Calculated properties

Task: estimate the r2SCAN meta-GGA result for Ga$_{27}$Sb$_{10}$Ge$_{8}$Te$_{55}$ glass (remark: a learned potential made the glass).
Answer: static relative permittivity ε$_{r}$ 21.464